First-principles data

formula & symmetry & case & functional & remark & calculated band-gap shrinkage [eV] & valence band maximum relative to that of the perfect crystal [eV] & conduction band offset relative to the perfect crystal (positive upward) [eV] \\
\hline
Ge & Fd-3m & twin lamella three spacings thick on (111), both faces together, repeated every 59 Å & r2SCAN & not checked against measurements; a shift away from the gap comes only from the repetition & 0.018 & 0.032 & 0.013 \\
SiC & F$\bar{4}$3m, cubic & shifted antiphase boundary on (110), after in-plane rigid-body translation from the ideal structure, repeat period 30 Å & HSE06 on r²SCAN geometries & not checked against measurements; a shift away from the gap comes only from the repetition; not converged with the faults' spacing & 0.069 & 0.149 & 0.080 \\